{"compound": "Cd₃Zn₂Se₄Te", "space_group": "Cm", "system": "under 4 GPa pressure", "method": "HSE", "lowest Γ-point phonon frequency excluding acoustic modes (imaginary reported as negative) [cm-1]": 34.02}
{"compound": "TiNbNi", "space_group": "I4mm", "method": "SevenNet-0 (machine-learned potential)", "lowest Γ-point phonon frequency excluding acoustic modes (imaginary reported as negative) [cm-1]": 107.9}
{"compound": "TiIrCoGe", "space_group": "I4̄m2", "method": "r²SCAN", "lowest Γ-point phonon frequency excluding acoustic modes (imaginary reported as negative) [cm-1]": 120.3}
{"compound": "RuCo₂Ga", "space_group": "Fm3̄m", "system": "in the FeCo₂Ga lattice", "method": "PET-OMat-S (machine-learned potential)", "lowest Γ-point phonon frequency excluding acoustic modes (imaginary reported as negative) [cm-1]": 196.6}
{"compound": "Rh₂In₃", "space_group": "P3̄m1", "system": "[0001] axis strained by -2.4%, remaining dimensions unchanged", "method": "GGA-PBEsol", "lowest Γ-point phonon frequency excluding acoustic modes (imaginary reported as negative) [cm-1]": 105.9}
{"compound": "SnGe2Si5", "space_group": "Pmm2", "system": "-1.2% biaxial strain in the (100) plane", "method": "GFN1-xTB (tight binding)", "lowest Γ-point phonon frequency excluding acoustic modes (imaginary reported as negative) [cm-1]": 40.07}
{"compound": "GaAl₂As₂Sb", "space_group": "I4̄m2", "method": "r²SCAN", "remark": "doubtful: the result may have an error that comes from the set-up or the analysis", "lowest Γ-point phonon frequency excluding acoustic modes (imaginary reported as negative) [cm-1]": 72.21}
{"compound": "AgPdIn2Bi2", "space_group": "F222", "method": "HSE", "lowest Γ-point phonon frequency excluding acoustic modes (imaginary reported as negative) [cm-1]": 41.90}
{"compound": "Nb₄Mo₃Pt", "space_group": "Pmmm", "system": "+4.5% (001) biaxial strain", "method": "r²SCAN", "lowest Γ-point phonon frequency excluding acoustic modes (imaginary reported as negative) [cm-1]": 67.19}
{"compound": "ordered AgIn₀.₅Ga₀.₅", "space_group": "P4/mmm", "method": "SevenNet-l3i5 (machine-learned potential)", "lowest Γ-point phonon frequency excluding acoustic modes (imaginary reported as negative) [cm-1]": 26.09}
{"compound": "ScAu₄", "space_group": "I4/m", "system": "under uniaxial strain of +1.6% in the [110] direction", "method": "r²SCAN", "lowest Γ-point phonon frequency excluding acoustic modes (imaginary reported as negative) [cm-1]": 69.63}
{"compound": "KIrS2", "space_group": "R3m", "method": "r²SCAN", "lowest Γ-point phonon frequency excluding acoustic modes (imaginary reported as negative) [cm-1]": 107.2, "directionally averaged lattice thermal conductivity κL at room temperature [W/mK]": 16.71, "κL perpendicular to c at room temperature [W/mK]": 23.29, "phonon thermal conductivity along the c-axis at room temperature [W/mK]": 3.564, "κl,avg (300 K, no isotope scattering) [W/mK]": 17.13}
{"compound": "GaAl2B2Sb5", "space_group": "Imm2", "method": "GGA-PBEsol", "lowest Γ-point phonon frequency excluding acoustic modes (imaginary reported as negative) [cm-1]": 43.35, "directionally averaged lattice thermal conductivity κL at room temperature [W/mK]": 16.25, "κl,avg (300 K, no isotope scattering) [W/mK]": 16.82}
{"compound": "GePbS₄", "space_group": "I4̄", "method": "PET-MAD-S 1.6 (machine-learned potential)", "lowest Γ-point phonon frequency excluding acoustic modes (imaginary reported as negative) [cm-1]": 72.15}
{"compound": "Mn₂RhIn", "space_group": "F4̄3m", "system": "in the Mn₂CoIn lattice", "method": "PET-OMat-S (machine-learned potential)", "lowest Γ-point phonon frequency excluding acoustic modes (imaginary reported as negative) [cm-1]": 170.2}
{"compound": "LaClBrI", "space_group": "R3m", "method": "PET-MAD-S 1.6+D3(BJ) (machine-learned potential)", "lowest Γ-point phonon frequency excluding acoustic modes (imaginary reported as negative) [cm-1]": 69.66}
{"compound": "CsCdYF₆", "space_group": "P312", "method": "BEEF-vdW", "lowest Γ-point phonon frequency excluding acoustic modes (imaginary reported as negative) [cm-1]": 55.55}
{"compound": "SnCuGe", "space_group": "F-43m", "method": "AM05", "lowest Γ-point phonon frequency excluding acoustic modes (imaginary reported as negative) [cm-1]": 137.4}
{"compound": "Lu₂IrNi₃", "space_group": "R3̄m", "method": "r²SCAN", "lowest Γ-point phonon frequency excluding acoustic modes (imaginary reported as negative) [cm-1]": 88.77}
{"compound": "PbHg4S4Se", "space_group": "R3m", "system": "on the lattice of CdHg4S4Se", "method": "PET-OMAD-S (machine-learned potential)", "lowest Γ-point phonon frequency excluding acoustic modes (imaginary reported as negative) [cm-1]": -25.01}
{"compound": "PbGeP₂", "space_group": "I4̄2d", "method": "HSE", "lowest Γ-point phonon frequency excluding acoustic modes (imaginary reported as negative) [cm-1]": 46.04}
{"compound": "Fr2Mn2BrCl5", "space_group": "Amm2", "system": "+0.8% uniaxial strain along [100]", "method": "GGA-PBEsol", "remark": "not the ground state", "lowest Γ-point phonon frequency excluding acoustic modes (imaginary reported as negative) [cm-1]": 22.43}
{"compound": "Se", "space_group": "P3₂21", "method": "rVV10", "remark": "doubtful: it relaxed to a cell whose proportions differ from the given one's by over 8%", "lowest Γ-point phonon frequency excluding acoustic modes (imaginary reported as negative) [cm-1]": -32.05}
{"compound": "LaCuAl₆", "space_group": "P4/mmm", "method": "PET-OMAD-S (machine-learned potential)", "lowest Γ-point phonon frequency excluding acoustic modes (imaginary reported as negative) [cm-1]": 57.06}